Computed values

cubic CsRbGeI6 (F-43m, cubic) / DFT-PBEsol (remark: without LO-TO splitting) / ω_max(Γ) 163 1/cm
tetragonal FeCo6Pt7 (P4/mmm, tetragonal), at 10 GPa / WC / computed bandgap 0.00 eV